When interstitial H near the interface of Al2O3 on Ge(001) (0.7 Å into the amorphous Al2O3 from interface 1, the upper (001) face of Ge against Al2O3, bonded to 1 O at charge +1, bonded to 1 O at charge -1) is calculated with HSE06 (remark: one site in one model; the H stays a proton, with its electrons on the stack's own atoms; this method missed its lab check), the A_iso(73Ge) of the atom with the highest spin population, q = 0 is -355.1 MHz.